orthorhombic zirconium pentatelluride in No. 63, Zr-site Sn, 1 in every 6 substituted by rVV10 → calculated electronic gap between occupied and empty levels 0.000 eV
Y3Cu in P4/mmm by SOGGA (remark: doubtful: it includes the strain energy of another functional's geometry) → enthalpy of formation -0.04 eV atom⁻¹
tetragonal Zr₄NiP in No. 124, Ni-site Pt, dopant: Pt, 25% by r2SCAN → a-axis lattice constant 6.478 Å, c-axis lattice parameter 5.369 Å, mean distance between the dopant and its 10 nearest neighbours 2.790 Å, atomic volume change ΔΩ/Ω_0 1.222 %
tetragonal Ca₂Zn₄In₃Ga in No. 115 by PBEsol → near-Fermi-level density of states (DOS, window half-width ≈ 0.4 eV) 0.354 states/eV per atom
K2NaCrF6 in Fm-3m, (110) surface, 8.8 Å film by LDA → electron affinity (EA) 3.16 eV
monoclinic SrPtPd₂As in No. 12, Sr-site Ba, 1 in every 6 substituted by BLYP (remark: doubtful: it includes the strain energy of another functional's geometry) → substitution energy E_sub 0.22 eV
tetragonal MoNi₂Cu in No. 123, Ni-site Zn, 1 in every 16 substituted by r2SCAN → near-Fermi-level density of states (DOS, window half-width ≈ 0.4 eV) 0.718 states/eV per atom
monoclinic In₅Ga₂PSb₆ in No. 8, neutral Ga antisite on the In site (site 1 of 5), 42-atom supercell, elemental reference states by PBEsol → formation energy E_f -0.14 eV
tetragonal TiNb₇(100) slab in No. 139, 6.9 Å thin film by HSEsol → calculated electronic band gap 0.00 eV; vs measured: bulk Nb0.875Ti0.125 (alloy, Im-3m): band gap 0 eV (a metal, no gap)
triclinic Na₃Cu₃P₂Se₄S₄ in No. 1 by r2SCAN (remark: doubtful) → orientationally averaged effective hole mass (harmonic average) 1.052 mₑ
trigonal Ge₂Si in No. 157, neutral vacant Si site, 36-atom supercell by r2SCAN (remark: doubtful) → total magnetization of the cell 0.499 μ_B, highest spin magnetic moment among all atomic sites 0.145 μ_B
monoclinic ordered CdS₀.₂₅Se₀.₇₅(010) slab in No. 12, 5.9 Å thin film by HSE12s → calculated electronic band gap 0.00 eV